Simulation summary

[r2SCAN meta-GGA] YbB6 in Pm-3m: energy of formation = -0.49 eV/atom